| crystal | symmetry | theory | energy of mixing from InN and ScN in the F-43m structure [meV/atom] |
|---|---|---|---|
| ScIn3N4 | P-43m | HSE06 | 1.906 |
| ScInN2 | P-4m2 | RPA@r2SCAN | 4.931 |